{"compound": "Cd3Hg2Zn3S8", "space_group": "P3m1", "system": "-3% biaxial strain in the (0001) plane", "method": "EV93", "calculated smallest direct gap [eV]": 1.140}
{"compound": "Co₃Ni", "space_group": "No. 221", "system": "at 1.5 GPa", "method": "DFT (r2SCAN)", "remark": "without LO-TO splitting", "highest optical phonon frequency at Γ [1/cm]": 265}
{"compound": "ScCuOTe", "space_group": "No. 129", "method": "DFT (PBEsol)", "remark": "doubtful", "average ε∞": 12.48, "directionally averaged lattice thermal conductivity κL at 300 K [W m-1 K-1]": 2.369, "phonon thermal conductivity κph in the plane normal to c at 300 K [W m-1 K-1]": 3.073, "lattice contribution to the c-axis thermal conductivity at 300 K [W m-1 K-1]": 0.961, "average κL at 300 K (isotopically pure) [W m-1 K-1]": 2.376, "long-wavelength index of refraction (isotropic average)": 3.532}
{"compound": "SrBi₂SnO₆", "space_group": "No. 146", "system": "at 4 GPa", "method": "DFT (r2SCAN)", "remark": "without LO-TO splitting", "highest optical phonon frequency at Γ [1/cm]": 613}